Simulation summary

r²SCAN gives W4Re [Fmmm] a magnetic moment of 0.00 μB per atom.